First-principles data

## clean (110) surface of tungsten, reaction Mo(CO)6 → Mo(CO)5* + CO* at a full inhibitor layer of 1-octanethiol (bound by OctSH → C8H17S* + ½ H2; 6.1 per nm²), surface cell area 1.48 nm², p = 10 Pa
transition-state theory on r²SCAN+rVV10 results
remark: not checked against measurements; from a constrained structure, not a true saddle; the inhibitors move aside, over an unknown barrier; the top may be a constrained point on the way into the layer; with estimated vibrations
log10(ν / s⁻¹) of the reaction out of the adsorbed state at 250 °C: 10.0
log10 of the surface reaction rate constant relative to the adsorbed state, k in s⁻¹, T = 250 °C: -35.6

## clean (111) surface of copper, reaction [C4H9S]* + Co(CO)3(NO) → [C4H9S]Co(CO)2(NO)* + CO at a full inhibitor layer of butanethiol (bound by BuSH → C4H9S* + ½ H2; 6.1 per nm²), surface cell area 1.48 nm², p = 10 Pa
transition-state theory on r²SCAN+rVV10 results
remark: not checked against measurements; from a constrained structure, not a true saddle; with estimated vibrations
log10(ν / s⁻¹) of the reaction out of the adsorbed state at 250 °C: 12.5
log10 of the surface reaction rate constant relative to the adsorbed state, k in s⁻¹, T = 250 °C: -20.9

## clean (0001) surface of ruthenium, reaction [C5HF6O2]* + RuO4 → [C5HF6O2]O2RuO2* at a full inhibitor layer of hexafluoroacetylacetone (enol) (bound by Hhfac → C5HO2F6* + ½ H2; 2.5 per nm²), surface cell area 1.57 nm², p = 10 Pa
transition-state theory on r²SCAN+rVV10 results
remark: not checked against measurements; with estimated vibrations
log10(ν / s⁻¹) of the reaction out of the adsorbed state at 250 °C: 10.9

## amorphous HfO2 with 6.7 OH per nm², reaction O-H* + Hf(NMe2)4 → O-Hf(NMe2)3* + HNMe2 (Hf(NMe2)4 = tetrakis(dimethylamido)hafnium) at a full inhibitor layer of imidazole (bound by imidazole + OH* → C3H3N2* + H2O; 3.3 per nm²), less one molecule per cell,, 1.19 nm² cell, gas at 10 Pa
transition-state theory on r²SCAN+rVV10 results
remark: not checked against measurements; from a constrained structure, not a true saddle; one patch of a glass that a learned potential made; with estimated vibrations
log10(ν / s⁻¹) of the reaction out of the adsorbed state at 250 °C: 9.9
log10 of the surface reaction rate constant relative to the adsorbed state, k in s⁻¹, T = 250 °C: 9.5

## product state of O-H* + CoCp(CO)2 → O-Co(CO)2* + CpH on a-SiO2 at 4.1 OH nm⁻², reaction Co(CO)2* + H2 → CoH(CO)2* + H* (with that H on an atom that held the fragment), surface cell area 1.45 nm², p = 10 Pa
transition-state theory on r²SCAN+rVV10 results
remark: not checked against measurements; a higher saddle may lie on the way; a lower path may exist; one patch of a glass that a learned potential made; other bonds change too; the precursor's own reaction is doubtful; the slab has a lower form; with estimated vibrations
log10(ν / s⁻¹) of the reaction out of the adsorbed state at 250 °C: 10.8
log10 of the surface reaction rate constant relative to the adsorbed state, k in s⁻¹, T = 250 °C: 4.0

## clean (100) surface of TiN, reaction LaCp3 → La(C5H5)2* + C5H5* (LaCp3 = tris(cyclopentadienyl)lanthanum) at a full inhibitor layer of butanethiol (bound by BuSH → C4H9S* + ½ H2; 5.6 per nm²), surface cell area 1.78 nm², p = 10 Pa
transition-state theory on r²SCAN+rVV10 results
remark: not checked against measurements; a surface atom is drawn up, over an unknown barrier; from a constrained structure, not a true saddle; its electronic state is in doubt; the inhibitors move aside, over an unknown barrier; the reference layer relaxed to a lower form; the top may be a constrained point on the way into the layer; with estimated vibrations
log10(ν / s⁻¹) of the reaction out of the adsorbed state at 250 °C: 12.7
log10 of the surface reaction rate constant relative to the adsorbed state, k in s⁻¹, T = 250 °C: -71.1